Calculated properties

Crystal & Space group & Functional & Result \\
\hline
HfV4In & F-43m & DFT-r2SCAN & unscreened free-carrier plasma energy ħω_p 3.24 eV; lowest plasmon energy 17.76 eV; plasmonic quality factor −ε1/ε2 at 633 nm 0.10; percentage of solar radiation absorbed by an opaque slab 40 %; VLT (10 nm film) 21 %; average interband ε₂ between 800 and 2500 nm 46 \\
BaRhPt2In4 & R-3m & DFT-r2SCAN & unscreened free-carrier plasma energy ħω_p 4.40 eV; unscreened plasma energy (minimum over polarisation directions) 2.21 eV; lowest plasmon energy 11.17 eV; plasmonic quality factor −ε1/ε2 at 633 nm 0.35; percentage of solar radiation absorbed by an opaque slab 43 %; VLT (10 nm film) 40 % \\
Ca5Pd2Ag2 & Cmce & DFT-r2SCAN & unscreened free-carrier plasma energy ħω_p 3.15 eV; unscreened plasma energy (minimum over polarisation directions) 3.01 eV; lowest plasmon energy 9.32 eV; plasmonic quality factor −ε1/ε2 at 633 nm 0.69; percentage of solar radiation absorbed by an opaque slab 37 %; VLT (10 nm film) 41 % \\
BaMg5Pd2 & Immm & DFT-r2SCAN & unscreened free-carrier plasma energy ħω_p 4.84 eV; unscreened plasma energy (minimum over polarisation directions) 4.52 eV; lowest plasmon energy 8.57 eV; plasmonic quality factor −ε1/ε2 at 633 nm 1.7; percentage of solar radiation absorbed by an opaque slab 23 %; VLT (10 nm film) 43 % \\
Ba3Ga4Ge4 & C2/m & DFT-r2SCAN & unscreened free-carrier plasma energy ħω_p 2.91 eV; unscreened plasma energy (minimum over polarisation directions) 2.17 eV; lowest plasmon energy 11.82 eV; percentage of solar radiation absorbed by an opaque slab 50 %; VLT (10 nm film) 25 %; spectral width of the hyperbolic regime 0.00 eV \\
Hf2TiAuC & P4/mmm & DFT-r2SCAN & unscreened free-carrier plasma energy ħω_p 3.00 eV; unscreened plasma energy (minimum over polarisation directions) 2.85 eV; lowest plasmon energy 13.69 eV; percentage of solar radiation absorbed by an opaque slab 52 %; VLT (10 nm film) 24 %; spectral width of the hyperbolic regime 0.00 eV \\
ScWB2 & P2/c & DFT-r2SCAN & unscreened free-carrier plasma energy ħω_p 3.37 eV; unscreened plasma energy (minimum over polarisation directions) 3.20 eV; lowest plasmon energy 21.66 eV; percentage of solar radiation absorbed by an opaque slab 48 %; VLT (10 nm film) 24 %; spectral width of the hyperbolic regime 0.00 eV \\
CaNiRhAs2 & P4/nmm & DFT-r2SCAN & unscreened free-carrier plasma energy ħω_p 3.80 eV; unscreened plasma energy (minimum over polarisation directions) 2.74 eV; lowest plasmon energy 17.92 eV; plasmonic quality factor −ε1/ε2 at 633 nm 0.05; percentage of solar radiation absorbed by an opaque slab 44 %; VLT (10 nm film) 32 % \\